We ran HSE06 hybrid DFT on InLiGeSe₄ [I4̄, tetragonal] and found that its theoretical minimum vertical gap between the valence and conduction bands is 2.87 eV and its theoretical fundamental gap including spin–orbit effects is 2.76 eV.
We ran HSE06 hybrid DFT on Be₂CO₄ [R3̄, rhombohedral] and found that its theoretical minimum vertical gap between the valence and conduction bands is 9.37 eV.